Formula & Space group & Case & Theory & Result \\
\hline
Ba2Cu2O3 & C2/m & - & hybrid DFT (HSE06) & calculated minimum direct band gap 3.63 eV \\
La2IrGe2 & C2/m & (001) surface & r2SCAN+rVV10 & γ_surf 1.0 J m-2 \\
Al1 O4 Sb1 & I4_1md & - & hybrid DFT (HSE06) & calculated band gap 3.5 eV \\
(100)-oriented As1 Bi1 Sn1 Te1 surface & F-43m & - & r2SCAN+rVV10 & γ_surf 0.4 J m-2 \\
Ba2 F6 Ni1 & I4/mmm & - & r2SCAN+U & ρ_calc 5.54 g cm⁻³ \\
MgCu2-type BaPt2 & - & - & DFT (r2SCAN) & atomic volume 21 Å3/atom \\
WSe2:Nb (20% WS2, [Nb] = 10^20.7 cm⁻³, growth temperature 1100 °C, anion share 0.8) & - & - & VASP (PBEsol with hybrid band edges) & base-10 logarithm of the hole concentration per cm³ 20.70; acceptor ionization energy 0.149 eV; supersaturation (μ − μ_sat) -0.0232 eV \\
Tl2TiO3 & Cmc21 & - & hybrid DFT (HSE06) & calculated minimum direct band gap 3.25 eV \\
C1 Ca1 F4 Y2 & R-3m & - & r2SCAN, with faces that a learned potential relaxed and DFT didn't & 5 nm particle formation energy from slabs optimized with a machine learning potential rather than DFT -3.180 eV atom⁻¹ \\
WSe2:Ta ([Ta] = 10^19.9 cm⁻³, growth temperature 900 °C, anion share 0.6) & - & - & VASP (PBEsol with hybrid band edges) & base-10 logarithm of the hole concentration per cm³ 18.96; log₁₀ solid solubility (cm⁻³) 20.66; supersaturation (μ − μ_sat) -0.498 eV \\
F1 N1 Th1 & R-3m & - & vdW-DF3-opt2 & ρ_calc 9.40 g cm⁻³; energy above the lowest-energy combination of other phases -111 meV per atom \\
crystal of ZnTe grown under hydrogen at 10^0 bar, anion share 0.2 and a temperature of 1000 °C, with lithium doping of 10^19.3 per cm³ & - & - & VASP (PBEsol with hybrid band edges) & base-10 logarithm of the hole concentration per cm³ 17.64; acceptor ionization energy 0.0447 eV; log₁₀ solid solubility (cm⁻³) 21.08; supersaturation (μ − μ_sat) -0.328 eV \\
Ni6 P1 Pa2 Ru2 & Amm2 & - & DFT (r2SCAN) & atomic volume 14 Å3/atom \\
H6 Li2 Pt1 & Fm-3m & - & DFT (r2SCAN) & donor level depth EC − ED (hydrogenic model) 51.69 meV; donor Bohr radius 11.4 Å; static dielectric constant for point-charge screening 12.3 \\
Sr2RhTaO6 & P21/c & interstitial H & the study of a defect (r2SCAN+rVV10, against HSE06's band edges, with one trapped carrier's self-interaction removed) & E_form (mid-gap Fermi level, growth conditions favoring the defect) 1.51 eV \\
Be3 Te5 Zr1 & P3m1 & - & DFT (r2SCAN) & ρ_calc 5.51 g cm⁻³; energy above the lowest-energy combination of other phases 64 meV per atom; cohesive energy 3.76 eV atom⁻¹; DOS(EF) 0.22 per eV per atom \\